Computed values

## bare Ru(0001) versus α-cristobalite SiO2(101) with 4.9 Cl per nm², initial uptake of tricarbonyl(trimethylenemethane)ruthenium after the inhibitor aniline (100 Pa; a layer with a one-molecule gap in each cell wherever it stays), precursor at 10 Pa
transition-state theory on r2SCAN+rVV10 (no better than guessing on published processes) results
remark: this method missed its lab check on sticking probabilities; first steps on ideal surfaces, not a film's selectivity; this approach missed its lab check on selectivity; uptake on Ru(0001) may be too high
log10 of the uptake rate on Ru(0001) over that on chlorinated cristobalite (150 °C): 20.6
log10 of the uptake rate on Ru(0001) over that on chlorinated cristobalite (250 °C): 17.2
log10 of the uptake rate on Ru(0001) over that on chlorinated cristobalite (350 °C): 14.9